First-principles data

compound  case  functional  remark  Si-F distance at the transition state (a bond that the reaction forms) [Å]  O-H distance at the transition state (a bond that the reaction forms) [Å]  Si-H distance at the transition state (a bond that the reaction forms) [Å]  scissile F–H bond length in the transition structure [Å]  scissile O–H bond length in the transition structure [Å]  scissile Si–Si bond length in the transition-state geometry [Å]
(2×1)-reconstructed Si₀.₅Ge₀.₅(100) surface with each dimer atom terminated by one hydrogen atom  etch step (*Ge)(*Si)SiF2 + HF(g) + H2O(g) → (*Ge)SiF3 + *SiH + H2O(g) (HF breaking the Si-Si back bond, with H2O as the proton's relay; once the site has reacted with 1 HF), Si site (starting bonds F 1.60, F 1.61, Si 2.35, Ge 2.39 Å) whose 2.35 Å bond is broken, cell area 1.22 nm²  r²SCAN+rVV10  one random arrangement of the alloy  1.63  0.99  1.98  2.75  1.10  2.91